r²SCAN predicts that half-Heusler TiNiSb has a shear modulus of 66 GPa and a Young's modulus of 169 GPa.